Calculated properties

- hexagonal BN, boron-nitrogen pair (B_N–N_B), at the measured lattice, charge +1, spin 1/2, about Cs symmetry, nucleus: B with 2 N at 1.38 to 1.41 Å and 1 B at 1.69 Å, 2.41 Å from the atom with the most spin: DD-PBE0 on HSE06 geometries isotropic ¹¹B hyperfine coupling constant -8.42 MHz, ¹¹B anisotropic hyperfine constant b (A∥ = a + 2b) -1.84 MHz, nuclear quadrupole coupling constant of ¹¹B 4.32 MHz, Voronoi spin population of the atom 0.025 electrons
- 4H-SiC, aluminum-boron pair (Al_Si–B_Si), 4H polytype, charge -1, spin 1/2, on the hexagonal site of Si and the quasi-cubic site of Si, about Cs symmetry, nucleus: B with 3 C at 1.60 to 1.66 Å, part of the defect, 2.5 Å from the atom with the most spin: PBEsol on HSE06 geometries isotropic ¹¹B hyperfine coupling constant 3.80 MHz, ¹¹B anisotropic hyperfine constant b (A∥ = a + 2b) 0.63 MHz, nuclear quadrupole coupling constant of ¹¹B 3.45 MHz, Voronoi spin population of the atom 0.011 electrons